First-principles data

BaCuCrTeS2 (P21/m) by r²SCAN -> Te–neighbour distance averaged over the 3 closest atoms 2.754 Å, S–neighbour distance averaged over the 3 closest atoms 2.421 Å